{"compound": "bare W(110) slab", "system": "C atom (in C5H5; bonded to H and 2 C, and to W of the surface; C-C 1.47 to 1.48 Å, C-surface W 2.36 Å; one of 2 alike) of the adsorbed product of the step CoCp2 → Co(C5H5)* + C5H5*, surface concentration Γ = 0.88 nm⁻²", "method": "r2SCAN ΔSCF on r2SCAN+rVV10 geometries", "remark": "not checked against measurements; the product may have lower forms", "C 1s BE shift from C with 4 bonded H neighbors in CH₄ vapor (WF of the adsorbate-free surface added) [eV]": -1.72, "initial-state C 1s binding energy shift (vs. C bound to 4 H in gaseous CH₄, work function of the adsorbate-free surface added) [eV]": 2.56, "final-state (FS) term of the C 1s CLS (ref. C bound to 4 H in CH₄ gas, adsorbate-free surface WF added) [eV]": -4.28}
{"compound": "a-Si₄O₅N₂", "system": "reaction Si-N + HBr → Si-Br + H-N of one molecule with one Si-N bond, one representative 1.73 Å bond, attacked Si coordinated by 3 O and 1 N, leaving N by 3 Si at 111° and 117° to that bond", "method": "PBE0-D3(BJ) on r2SCAN+rVV10 geometries", "remark": "barely checked against measurements; a learned potential made the glass; probably about 0.2 eV too low, to judge by coupled cluster on molecules; the highest of 2 saddles; the attacked bond doesn't fully break", "TS energy (relative to the isolated molecule and bare glass) [eV]": 1.97, "barrier to reaction from the molecule's energetically most favourable state beside the bond [eV]": 2.43}
{"compound": "sapphire (alumina)", "system": "Hg_{Al}, total magnetization (μB): 1 for q = 0, 0 for q = -1", "method": "HISS", "remark": "this method missed its lab check", "E(-1/0) - E_VBM [eV]": 2.23, "E_CBM - E(-1/0) [eV]": 7.22}
{"compound": "reaction Mo(CH2CHCH2)Cp(CO)2* + H* → MoCp(CO)2* + CH3CHCH2* on Mo(321) precovered with 10.8 H per nm²", "system": "cell cross-section 1.67 nm^2", "method": "RPBE//rev-vdW-DF2", "remark": "an adsorbate's ring lies on the surface, and has nearly left its metal; the barrier may be too low, as DFT didn't follow the whole path; the top lies below the separated reactants or products", "activation barrier from reactants adsorbed at infinite separation [eV]": -0.07}
{"compound": "Al4Sb3As", "space_group": "P-43m", "system": "Sr on Al's site, an ordered alloy", "method": "HSE06", "shortest Sr–As bond length, q = 0 [angstrom]": 2.87, "off-center displacement of Sr (charge state 0) [angstrom]": 0.82, "shortest Sr–As bond length, q = -1 [angstrom]": 2.91, "off-center displacement of Sr (charge state -1) [angstrom]": 0.67}
{"compound": "amorphous In-Zn oxide (In:Zn = 1:3)", "system": "O atom (neighbours Zn at 1.91 Å (which has 4 O), Zn at 1.93 Å (4 O), In at 2.08 Å (4 O); 2.58 Å from the defect) at an O vacancy holding two H (charge 0; as two H on metals; the missing O was bonded to 3 In and 1 Zn; nearest metals In at 1.7 Å, Zn at 2.3 Å, In at 2.4 Å, In at 2.7 Å and In at 3.6 Å)", "method": "LAK ΔSCF on r2SCAN geometries", "remark": "not checked against measurements; a learned potential made the glass", "O 1s chemical shift in binding energy, referenced to the average of all O sites in the defect-free film [eV]": -1.00}
{"compound": "Mg interstitial in a-SiOCN with 11% H", "system": "defect charge 0, ensemble average over cells", "method": "PBEsol on r2SCAN geometries", "remark": "not checked against measurements; the glass is a bond-switching model; a lower path may be missing", "diffusion barrier for 10 Å of travel starting at the global-minimum site [eV]": 2.14}
{"compound": "dissociation of BH₂OC(CF₃)(CHC(CF₃)(O))* into hfac* and BH₂* on the Cu(111) surface", "system": "hfac: hexafluoroacetylacetonate", "method": "rev-vdW-DF2", "B-O bond length in the transition state (breaking bond) [angstrom]": 2.35, "TS imaginary mode frequency with a frozen slab (absolute value) [cm⁻¹]": 178, "net Bader charge of the adsorbate at the transition state [e]": -0.87, "E_ZPE(TS) − E_ZPE(IS) [eV]": -0.06}
{"compound": "wurtzite AlN co-doped with 12.5% Mg and 12.5% Hf on the cation sublattice, with the dopants restricted to every other basal plane", "system": "Al₃₆Mg₆Hf₆N₄₈ cell at zero stress, most favorable ferroelectric switching path found without constraints in 48 formula units", "method": "LDA", "remark": "not checked against measurements", "polarization switching barrier [meV per formula unit]": 76.6}
{"compound": "o-hafnium oxide", "space_group": "Pca2₁, orthorhombic", "system": "(V_{O} + Zr_{Hf}) complex, charge -1, spin 1/2, on the O site with 4 Hf at a mean 2.18 Å, about C1 symmetry, nucleus: Hf with 6 O at 2.05 to 2.22 Å, 3.22 Å from the atom with the most spin", "method": "PBEsol on HSE06 geometries", "remark": "the electron may be partly the host's own", "net unpaired spin inside the atomic Voronoi polyhedron [electrons]": 0.103}
{"compound": "2H-tungsten diselenide", "system": "(V_{Se} + N_{Se}) complex, 2H polytype, at the measured lattice, charge -1, C1 symmetry, local vibrational mode: the 2nd highest of 4", "method": "PBEsol", "remark": "the ground state's spin is unsure", "ν_harm [cm⁻¹]": 580}
{"compound": "reaction ZrHI₃* + H* → ZrI₃* + H₂* on Al-terminated D023-ZrAl₃(110)", "method": "harmonic transition-state theory on optB88-vdW//rev-vdW-DF2", "remark": "the same calculation in rev-vdW-DF2 missed its lab check on barriers; the saddle is only one stage's, and another may be higher; a lower path, on which other bonds change too, may exist; DFT didn't follow the whole path", "log10 of the forward rate constant in site⁻¹ s⁻¹ at 200 °C and unit coverages": 2.3, "log10 of the forward rate constant in site⁻¹ s⁻¹ at 300 °C and unit coverages": 4.5, "log10 of the forward rate constant in site⁻¹ s⁻¹ at 400 °C and unit coverages": 6.1, "log10 of the site-normalized backward rate constant in s⁻¹ at unit coverages, 300 °C": 9.1}
{"compound": "gaseous Co(CO)(NO)(thf)⁻", "system": "doublet, in loosely held pieces, anion of: carbonyl(nitrosyl)(tetrahydrofuran)cobalt", "method": "ωB97X-D3(BJ)", "stockholder (Hirshfeld) charge on Co [e]": -0.10, "Hirshfeld N_α − N_β for the Co atom": -1.21}
{"compound": "near-interface Si dangling bond with three C neighbours at nitrided SiO₂ on the (0001) and (000-1) faces of 4H-SiC", "system": "0.7 Å into the 4H-SiC from interface 1, the Si face, (0001), of 4H-SiC against nitrided SiO2, total charge 0, reaction: Si-H + HCl → Si-Cl + H2", "method": "RPBE + transition-state theory with a kT/h prefactor", "remark": "one path at one site in one model; not checked against measurements", "log10(k_f/s⁻¹) with zero-point energy correction at 125 °C": 1.7, "log10(k_f/s⁻¹) with zero-point energy correction at 400 °C": 6.5}
{"compound": "a-InZnO (In:Zn = 1:5)", "system": "Zn atom (neighbours O at 1.87, 2.00 and 2.01 Å; nearest metal In at 2.86 Å; 2.04 Å from the defect) at an O vacancy with one H 3.3 Å away (charge 0; as H on metal; the missing O was bonded to 4 Zn; the metals nearest to the vacant site are In at 1.8 Å, Zn at 2.0 Å, Zn at 2.1 Å, In at 2.5 Å and Zn at 3.4 Å)", "method": "HSE06 on r2SCAN geometries", "remark": "not checked against measurements; a learned potential made the glass; it may ionize in a larger cell; the isotropic part lacks core polarization; this form is never the stable one in HSE06", "⁶⁷Zn isotropic hyperfine parameter A_iso [MHz]": 208, "⁶⁷Zn hyperfine tensor eigenvalue closest to zero [MHz]": 199, "⁶⁷Zn HFC tensor principal value of intermediate magnitude [MHz]": 199, "principal ⁶⁷Zn HFCC (largest in magnitude) [MHz]": 226}
{"compound": "germanium at the coincidence-lattice interface of copper (111) with the (0001) face of β-phase Si₃N₄", "system": "interfacial solute density of one atom per 0.50 nm², 9:1 surface cells in coincidence at 0°, Si₃N₄ side strained by -0.3% and -0.3%", "method": "r²SCAN", "remark": "not checked against measurements; an idealized interface, with no sites tried inside the Si3N4; the fracture surfaces are metastable; the conductor would break within itself first; holds only for this coverage, as the guest rebuilds the face; includes a transfer of charge that parted faces wouldn't have", "surface segregation energy, substitutional solute in bulk Cu to the Si₃N₄ fracture surface, negative if bound [eV]": -0.39}
{"compound": "a-GaZnO (Ga:Zn = 2:1)", "system": "Zn atom (neighbours O at 1.89, 1.91 and 1.92 Å; nearest metal Zn at 3.05 Å; 2.2 Å from the defect) at an O vacancy (charge +2; the missing O was bonded to 2 Ga and 1 Zn; nearest metals Zn at 2.2 Å, Ga at 2.7 Å, Ga at 3.3 Å, Ga at 3.5 Å and Zn at 3.5 Å)", "method": "LAK ΔSCF on r2SCAN geometries", "remark": "not checked against measurements; a learned potential made the glass; without the cell's charged background, about 0.2 eV higher per unit of positive charge", "Zn 2p chemical shift in binding energy, referenced to the average of all Zn sites in the defect-free film [eV]": 0.22}
{"compound": "cristobalite-like GeSe2", "space_group": "I-42d", "system": "interstitial Ni", "method": "DD-RSH-CAM", "remark": "a lower state may be missing; this method missed its lab check on levels", "zero-phonon line for hole capture in charge state +1 [eV]": 1.56, "relaxation energy for hole capture in charge state +1 [eV]": 0.20, "mean energy of the phonons coupled to hole capture by a centre of charge +1 [meV]": 24, "lower-bound Huang-Rhys factor for capture of a hole by the defect with charge +1": 8.2, "classical energy barrier for hole capture by multiphonon emission at charge +1 [eV]": 2.35, "PL band maximum ħω_max for radiative capture of a VBM hole in charge state +1 [eV]": 1.36}
{"compound": "gas-phase ion-pair formation e⁻ + Bi(NMe2) → Bi⁻ + NMe2⁺ (rearranged) + e⁻", "method": "r2SCAN-D4//ωB97X-D3(BJ)", "remark": "not checked against measurements; a ground state's spin is unsure", "thermodynamic threshold (T = 0 K) [eV]": 6.31}
{"compound": "As in place of one Ru atom in the top plane of the Ru(10-11) surface", "method": "r2SCAN+rVV10 on rescaled rev-vdW-DF2 geometries", "remark": "the same calculation in rev-vdW-DF2 missed its lab check on pure metals", "As-on-Ru defect formation energy E_f (chemical potentials: gas-phase AsH₃ − 3/2 H₂ for As, elemental solid for Ru) [eV]": -2.60, "segregation energy relative to the equivalent site 4.4 Å below the surface (negative if this site is favored) [eV]": -2.74}
{"compound": "polar Pca2₁ Hf₀.₅Zr₀.₅O₂ containing Ho on 6.25% of cation sites together with compensating O-site vacancies on 1.56% of O sites", "system": "stress-free, one SQS (Hf₁₅Zr₁₅Ho₂O₆₃), homogeneous switching, polar layers become spacers and spacers become polar", "method": "r2SCAN+rVV10", "remark": "this method missed its lab check; real films switch at far lower fields", "ideal coercive field from the steepest point of the switching energy profile, forward [MV/cm]": 10.0, "intrinsic coercive field for backward switching, from the steepest slope of the energy path [MV/cm]": 9.0}
{"compound": "the aqueous cleavage of the Si-O bond of Si(C(CH3)3)(CH3)2-OSiH3 (a cluster model of a silylated oxide or low-k film) by HF2⁻", "system": "3 further explicit waters, etchant at 1 mol/L, direct path with no adduct", "method": "LC-ωPBE-D3(BJ)/SMD//B3LYP-D4", "remark": "this method missed its lab check; the change with temperature is unreliable", "log10 of the pseudo-first-order Eyring rate constant per bond in s⁻¹ at 80 °C and 1 mol/L etchant": -4.4}
{"compound": "the reaction CF3* → CF2* + F* on Ir(100)", "method": "optB88-vdW//rev-vdW-DF2", "remark": "the same calculation in rev-vdW-DF2 missed its lab check", "activation energy from the adsorbed reactant [eV]": 0.27}
{"compound": "cation–anion codoped Pca2₁ Hf₀.₅Zr₀.₅O₂ (Gd on 12.5% of cation sites, F on 6.25% of anion sites)", "system": "fully relaxed, single Hf₁₄Zr₁₄Gd₄O₆₀F₄ SQS", "method": "HSE06", "remark": "not checked against measurements", "K_VRH [GPa]": 202, "Hill shear modulus, G_H [GPa]": 101}